| Crystal | Space group | Method | Result |
|---|---|---|---|
| TiRu3B2 | P21/m | r²SCAN | average volume per atom 11.3 Å3/atom |
| rhombohedral B4 Ru3 | R3̄m | r²SCAN | bulk modulus B_0 317 GPa |
| tetragonal O9 Si1 Sn4 W1 | I4̄ | r²SCAN | computed band-gap energy 2.77 eV |
| orthorhombic Ge2 O6 Pb1 | P2₁2₁2 | r²SCAN | E_f -1.51 eV/atom |
| trigonal Fe3 Ni3 Sb4 | P3̄m1 | r2SCAN+rVV10 | largest atom-resolved magnetic moment 2.79 μB; abs(P(E_F)) 22 % |
| orthorhombic Hg3 Pb1 Rb6 Sn2 | Cmcm | r2SCAN+rVV10 | magnetic moment 0.00 μ_B/atom |
| orthorhombic Ni2 S5 Y2 | Pnma | r2SCAN+rVV10 | E_f -1.50 eV/atom |
| monoclinic Cu1 Ir1 Si2 | C2/m | r²SCAN | E_f -0.25 eV/atom |